Computed values

r2SCAN+rVV10 predicts that the band of the C-H stretch of CH3 bonded to N (2 modes per cell) at the reacting site after the step O-HfCl3* + Me2NNH2 → O-HfCl2(NHNMe2)* + HCl (earlier: HfCl4 binds at O-H and loses Cl as HCl) on (101)-oriented alpha-cristobalite SiO2 with 4.9 Q3 Si-OH surface sites per nm² (1.6 nm² surface cell) (remark: such values missed their lab check in r2SCAN+rVV10; the product may have lower forms) has a harmonic wavenumber of the band's lowest mode of 3094 cm-1 and a harmonic wavenumber of the band's highest mode of 3101 cm-1.